First-principles data

H4MnO2Br2 (C2/m) by r2SCAN+rVV10 (remark: not the ground state; doubtful) => m_e* 1.83 m₀